Computed values

According to r2SCAN meta-GGA, ordered In0.25Al0.75N [#8] has a hydrostatic piezoelectric coefficient of 0.4 pC/N, a largest piezoelectric shear coefficient of 7.1 pC/N and a largest coupling of a shear thickness vibration of 6.4 %. According to r2SCAN meta-GGA, Sc4SeS2 [R-3m] has a lowest plasma frequency of any direction of 1.15 eV, a highest plasma frequency of any direction of 1.65 eV, a plasma frequency along a of 1.65 eV, a plasma frequency along b of 1.65 eV, a plasma frequency along c of 1.15 eV and a root-mean-square Fermi velocity of 1.95 10⁵ m/s. According to the Bethe-Salpeter equation (on r²SCAN's bands), potassium tritelluride (K2Te3) [#62] has a binding energy of the lowest singlet exciton by the Bethe-Salpeter equation of 0.284 eV, a height of the lowest singlet exciton above the lowest triplet of 152.6 meV and a separation of the lowest singlet from the first that isn't dark of 0.000 meV. At the r²SCAN+rVV10 level, antimony selenide (Sb2Se3) [#14] shows a density of 5.57 g/cm³, an energy above competing phases of 25 meV/atom and a cohesive energy of 3.00 eV/atom. As measured, Sb2Se3 (Pnma) has a cohesive energy of 2.82 eV per atom (heats of formation). As measured, Sb2Se3 (orthorhombic, Pnma) has a density of 5.8 g/cm³. According to r²SCAN+rVV10, ThO2 [Fm-3m] has a bulk modulus of 205 GPa. Experimentally, it has a bulk modulus of 193 GPa (fluorite, single crystal, from stiffness constants). At the r²SCAN+rVV10 level, a Rb2CuBr5(100) slab [#107] shows an ionization energy of 6.3 eV. At the r²SCAN+rVV10 level, ordered CdSe0.5S0.5 [#33] shows a shear modulus of 15 GPa and a Young's modulus of 41 GPa. According to r2SCAN meta-GGA, a CsCl-type LaAg(211) slab [#221] has a work function of 2.9 eV. According to DFT (PBEsol), V2SiC [#194] has a phonon-limited resistivity at 300 K along the best direction of 20.32 μΩ cm, a ratio of the highest to the lowest resistivity by direction of 1.56, a phonon-limited resistivity at 77 K by Ziman's formula of 1.73 μΩ cm, a rise of the phonon-limited resistivity with temperature at 300 K of 0.456 % per K, a Drude lifetime of the electrons at 300 K of 13.9 fs and a plasma energy in PBEsol of 3.91 eV. According to an independent-particle absorption spectrum (r²SCAN+rVV10, shifted to HSE06's gap), Mg2HgCdS4 [#121] has a theoretical height of the onset of absorption above the band gap of 0.03 eV, a birefringence at 589 nm of 0.012 and a refractive index at 589 nm of 2.36. According to Ziman's formula (on r²SCAN's electron-phonon coupling, with PBEsol's spin-orbit correction), CaHf3O [#63] has a rise of the phonon-limited resistivity with temperature at 300 K of 0.363 % per K. According to HSE06 hybrid DFT, Ca2Nb2O7 [C2/m] has a theoretical least direct gap of 5.80 eV. According to r2SCAN meta-GGA, MoP2 [Cmc21] has a shear modulus of 135 GPa and a Young's modulus of 325 GPa. According to r2SCAN meta-GGA, Li2Pd2Ge [R-3m] has a shear modulus of 43 GPa and a Young's modulus of 112 GPa. According to r²SCAN, from the Fermi surface, Mg3Zr3N [Fd-3m] has a mean plasma frequency of 1.62 eV. At the r2SCAN meta-GGA level, HoGeSi [#63] shows an energy of formation of -0.6 eV/atom. According to linear response in r²SCAN, HoScOs [Pnma] has an electron-phonon coupling λ of 0.18. At the HSE06 hybrid DFT level, β-magnesium arsenide shows a lattice thermal conductivity along a at 300 K by the Boltzmann equation in HSE06 of 1.83 W/(m K), a lattice thermal conductivity along b at 300 K by the Boltzmann equation in HSE06 of 1.83 W/(m K), a lattice thermal conductivity along c at 300 K by the Boltzmann equation in HSE06 of 2.11 W/(m K), a free path beyond which half of the heat is carried at 300 K by the Boltzmann equation in HSE06 of 8.3 nm, a mean lattice thermal conductivity with one isotope of each element at 300 K by the Boltzmann equation in HSE06 of 1.94 W/(m K) and a share of the heat-carrying phonons' scattering that is by four-phonon collisions at 300 K by the Boltzmann equation in HSE06 of 14.7 %. At the r2SCAN meta-GGA level, MnNi3Ga [C2/c] shows a largest atomic moment of 3.51 μB, a magnetisation of 0.00 T, a size of the spin polarisation at Fermi level of 0.00 % and a lead of parallel spins over the best other order of -7 meV per magnetic atom. At the HSE06, on the structure from r²SCAN+rVV10, of the electrons alone, at long wavelengths level, Rb2Pd3S4 [#69] shows a birefringence in HSE06 of 0.454 and a refractive index in HSE06 of 2.375. At the r²SCAN+rVV10 level, the (21-31) surface of Ho2FeAl3 [R-3m] shows a work function of 3.5 eV. At the r²SCAN+rVV10 level, Y3BiTe3 [P21/m] shows an energy of formation of -1.5 eV/atom. At the r2SCAN meta-GGA level, strontium pyrotantalate (Sr2Ta2O7) [#12] shows a net moment of 0.0 μB/atom. According to HSE06+MBD-FI, Nb3Se2 [I4/mmm] (scheme: MBD-FI, parts: layers) has an exfoliation energy in HSE06+MBD-FI of 34.5 meV/Å². At the r2SCAN meta-GGA level, an Y2Ni(210) slab [#62] (no spin) shows a surface energy of 1.1 J/m2. At the vdW-DF3-opt2 level, Sc2SnTe4 [#166] shows an energy of formation of -0.9 eV/atom. According to r2SCAN meta-GGA, CuPtO2 [#53] has a volume of 12 Å³/atom. At the Boltzmann equation in r²SCAN+rVV10 level, CaB2C6 [P6/mmm] (temperature: 300) (remark: without scattering by electrons; metallic, and in good metals electrons carry most of the heat; the lattice part leaves out scattering by electrons, so may be too high) shows a mean lattice thermal conductivity in r2SCAN with dispersion forces at 300 K of 76.56 W/(m K), a lattice thermal conductivity in its worst direction at 300 K by the Boltzmann equation in r2SCAN of 18.50 W/(m K) and a ratio of the best direction's lattice thermal conductivity to the worst's at 300 K by the Boltzmann equation in r2SCAN of 5.71. According to r²SCAN+rVV10, TaTe3 [#63] has a net moment of 0.0 μB/atom. At the r2SCAN meta-GGA level, an OsGa(110) slab [#221] shows a surface energy of 1.9 J/m2. According to r2SCAN meta-GGA, Y3InO6 [Pnnm] has a lattice thermal conductivity along a at 300 K by the Boltzmann equation in r2SCAN of 1.99 W/(m K), a lattice thermal conductivity along b at 300 K by the Boltzmann equation in r2SCAN of 2.37 W/(m K), a lattice thermal conductivity along c at 300 K by the Boltzmann equation in r2SCAN of 7.23 W/(m K), a free path beyond which half of the heat is carried at 300 K by the Boltzmann equation in r2SCAN of 7.2 nm, a mean lattice thermal conductivity with one isotope of each element at 300 K by the Boltzmann equation in r2SCAN of 3.87 W/(m K) and a share of the heat-carrying phonons' scattering that is by four-phonon collisions at 300 K by the Boltzmann equation in r2SCAN of 10.0 %. At the Boltzmann equation in the hybrid HSE06 level, zinc titanium nitride (ZnTiN2) [#33] shows a share of the lattice thermal conductivity that is tunnelling between modes at 300 K by the Boltzmann equation in HSE06 of 0.92 %, a ratio of the best direction's lattice thermal conductivity to the worst's at 300 K by the Boltzmann equation in HSE06 of 1.03, a lattice thermal conductivity in its worst direction at 300 K by the Boltzmann equation in HSE06 of 24.63 W/(m K), a mean width of the phonons, as a share of their frequency, in HSE06 at 300 K of 1.2 % and a mean lattice thermal conductivity at 300 K by the Boltzmann equation in HSE06 of 24.95 W/(m K).